Calculated properties

According to r²SCAN-D4//ωB97X-D3(BJ), the gas-phase reaction Hf(CH3)2Cp2 + cyclo[CH2SiH2CH2SiH2] → Hf(CH2SiH2CH2SiH2(cyclo[CHCHCHCHCH]))(CH3)2Cp (second reactant: a molecular model of a carbosilane ring of two Si; surface modeled: a low-k organosilicate) (remark: not checked against measurements; another of the model's groups binds in the highest saddle, which may lie too low; part of the path wasn't followed, so the barrier may be higher) has an activation enthalpy at 298 K relative to the separated reactants on the singlet surface of 198.4 kJ mol⁻¹.